Crystal; Space group; Method; Remark; net spin moment [μ_B/atom]
Co(IO3)2; P21, #4; r2SCAN+U; the magnetic order is undecided; 0.33